Simulation summary

Formula; Case; Method; Expectation value of the total spin-squared operator S² at r = 0.45 Å; Expectation value of the total spin-squared operator S² at r = 0.5 Å; Expectation value of the total spin-squared operator S² at r = 0.6 Å; Expectation value of the total spin-squared operator S² at r = 0.7 Å; Expectation value of the total spin-squared operator S² at r = 0.8 Å; Expectation value of the total spin-squared operator S² at r = 0.9 Å
Lu + Pb system (two neutral atoms in free space); lowest electronic state found, spin-unrestricted; scalar-relativistic r2SCAN; 0.76; 3.76; 3.76; 0.76; 0.75; 0.75